[LAK on r²SCAN geometries] amorphous In-Zn mixed oxide with a molar In-to-Zn ratio of 1:2, Zn atom (bonded to 5 O; 3.78 Å from the defect) at an O vacancy (charge +2; the missing O was bonded to 3 In and 2 Zn; nearest metals Zn at 2.2 Å, In at 2.4 Å, In at 2.4 Å, Zn at 2.4 Å and In at 2.6 Å) (remark: such values missed their lab check; a learned potential made the glass): quadrupole coupling C_Q of ⁶⁷Zn = -30.7 MHz
[r²SCAN] amorphous InGaZnO₄ with a low mass density of 4.75 g cm⁻³, Zn atom (bonded to 3 O; to 4 O without the defect; 2.47 Å from the defect) at an O vacancy (charge 0; the missing O was bonded to 2 In and 1 Zn; nearest metals In at 2.1 Å, In at 2.2 Å, Zn at 2.5 Å, Zn at 2.8 Å and Zn at 3.6 Å) (remark: such values missed their lab check; a learned potential made the glass): quadrupole coupling C_Q of ⁶⁷Zn = 57.4 MHz, field-gradient asymmetry η = 0.32
[HSE06 on r²SCAN geometries] amorphous In-Zn oxide (In:Zn = 1:5), Zn atom (bonded to 4 O; 3.62 Å from the defect) at an O vacancy holding one H (charge +1; as H on metal; the missing O was bonded to 1 In and 4 Zn; nearest metals Zn at 1.8 Å, Zn at 2.2 Å, In at 2.2 Å, Zn at 2.6 Å and Zn at 2.7 Å) (remark: such values missed their lab check; a learned potential made the glass): quadrupole coupling C_Q of ⁶⁷Zn = -24.0 MHz
[r²SCAN] amorphous In-Ga-Zn oxide (In:Ga:Zn = 4:1:1), Zn atom (bonded to 3 O at 1.82 to 1.94 Å), defect-free, quenched sample 2 (remark: such values missed their lab check; a learned potential made the glass): quadrupole coupling C_Q of ⁶⁷Zn = 56.8 MHz, field-gradient asymmetry η = 0.49
[HSE06 on r²SCAN geometries] amorphous oxide with a metal composition of In:Ga:Zn = 4:2:3, Zn atom (bonded to 4 O at 1.87 to 2.29 Å), defect-free, melt-quenched sample 5 (remark: such values missed their lab check; a learned potential made the glass): quadrupole coupling C_Q of ⁶⁷Zn = -37.6 MHz
[LAK on r²SCAN geometries] amorphous oxide with a metal composition of In:Ga:Zn = 1:1:4, Zn atom (bonded to 4 O; 3.64 Å from the defect) at interstitial H (charge +1; as a hydroxyl; nearest metals Ga at 2.5 Å, Zn at 2.5 Å, Zn at 2.5 Å, Zn at 2.6 Å and Zn at 2.9 Å) (remark: such values missed their lab check; a learned potential made the glass): quadrupole coupling C_Q of ⁶⁷Zn = 12.7 MHz
[HSE06 on r²SCAN geometries] amorphous In-Zn oxide (In:Zn = 1:3), Zn atom (bonded to 4 O; 2.63 Å from the defect) at an O vacancy (charge 0; the missing O was bonded to 2 In and 2 Zn; nearest metals In at 1.7 Å, Zn at 2.3 Å, In at 2.5 Å, Zn at 2.6 Å and Zn at 3.1 Å) (remark: such values missed their lab check; a learned potential made the glass; it may ionize in a larger cell; includes a lasting rearrangement of the glass): quadrupole coupling C_Q of ⁶⁷Zn = -27.3 MHz
[HSE06 on r²SCAN geometries] amorphous oxide with a metal composition of In:Ga:Zn = 2:1:2, Zn atom (bonded to 4 O; 3.61 Å from the defect) at interstitial H (charge -1; as H on metal; nearest metals In at 1.8 Å, In at 2.0 Å, In at 3.0 Å, Ga at 3.0 Å and Zn at 3.2 Å) (remark: such values missed their lab check; a learned potential made the glass; usually not the lowest form at this charge): quadrupole coupling C_Q of ⁶⁷Zn = -14.6 MHz
[r²SCAN] amorphous oxide with a metal composition of In:Ga:Zn = 1:1:2, Zn atom (bonded to 4 O; 3.64 Å from the defect) at an O vacancy holding one H (charge +1; as H on metal; the missing O was bonded to 2 Ga and 1 Zn; nearest metals Ga at 1.7 Å, Ga at 1.9 Å, Zn at 2.0 Å, In at 3.2 Å and Zn at 3.4 Å) (remark: such values missed their lab check; a learned potential made the glass): quadrupole coupling C_Q of ⁶⁷Zn = 12.3 MHz, field-gradient asymmetry η = 0.82
[HSE06 on r²SCAN geometries] amorphous Ga-Zn mixed oxide with a molar Ga-to-Zn ratio of 1:5, Zn atom (with a share of the trapped electrons; neighbours O at 2.05, 2.07 and 2.21 Å; nearest metal Zn at 2.50 Å; 2.33 Å from the defect) at interstitial H (charge -1; as a hydroxyl; nearest metals Zn at 2.3 Å, Zn at 2.4 Å, Ga at 2.5 Å, Zn at 2.5 Å and Zn at 2.6 Å) (remark: such values missed their lab check; a learned potential made the glass; it may ionize in a larger cell; metals trap two of the electrons, and in HSE06 such forms are almost never as stable as charge +1; includes a lasting rearrangement of the glass): quadrupole coupling C_Q of ⁶⁷Zn = 22.6 MHz, field-gradient asymmetry η = 0.82
[HSE06 on r²SCAN geometries] amorphous Ga-Zn mixed oxide with a molar Ga-to-Zn ratio of 1:2, Zn atom (bonded to 5 O; to 4 O without the defect; 2.42 Å from the defect) at an O vacancy holding two H (charge 0; as two H on metals; the missing O was bonded to 2 Ga and 1 Zn; nearest metals Ga at 1.8 Å, Zn at 2.0 Å, Zn at 2.5 Å, Zn at 2.6 Å and Zn at 3.5 Å) (remark: such values missed their lab check; a learned potential made the glass; includes a lasting rearrangement of the glass): quadrupole coupling C_Q of ⁶⁷Zn = -14.2 MHz
[HSE06 on r²SCAN geometries] amorphous In-Zn oxide (In:Zn = 5:1), Zn atom (bonded to 4 O; 3.28 Å from the defect) at an O vacancy (charge 0; the missing O was bonded to 4 In; nearest metals In at 2.1 Å, In at 2.2 Å, In at 2.6 Å, In at 2.7 Å and Zn at 3.3 Å) (remark: such values missed their lab check; a learned potential made the glass; the structure isn't a minimum in HSE06): quadrupole coupling C_Q of ⁶⁷Zn = -21.3 MHz
[HSE06 on r²SCAN geometries] amorphous In-Ga-Zn oxide (In:Ga:Zn = 1:3:2), Zn atom (bonded to 5 O; 3.39 Å from the defect) at an O vacancy (charge 0; the missing O was bonded to 1 In and 3 Ga; nearest metals Ga at 1.4 Å, Ga at 1.5 Å, Ga at 2.4 Å, In at 2.4 Å and Ga at 3.2 Å) (remark: such values missed their lab check; a learned potential made the glass): quadrupole coupling C_Q of ⁶⁷Zn = -18.0 MHz
[r²SCAN] amorphous oxide with a metal composition of In:Ga:Zn = 3:1:2, Zn atom (bonded to 4 O at 1.94 to 2.00 Å) (the lower in coupling of 2 such), defect-free, melt-quenched sample 2 (remark: such values missed their lab check; a learned potential made the glass): quadrupole coupling C_Q of ⁶⁷Zn = 6.0 MHz, field-gradient asymmetry η = 0.34
[LAK on r²SCAN geometries] amorphous oxide with a metal composition of In:Ga:Zn = 5:1:6, Zn atom (bonded to 4 O and 1 H; to 4 O without the defect; 1.77 Å from the defect) at interstitial H (charge -1; as H on metal; nearest metals Zn at 1.7 Å, Zn at 1.7 Å, Zn at 1.8 Å, In at 2.9 Å and Zn at 3.3 Å) (remark: such values missed their lab check; a learned potential made the glass; usually not the lowest form at this charge; includes a lasting rearrangement of the glass): quadrupole coupling C_Q of ⁶⁷Zn = 29.2 MHz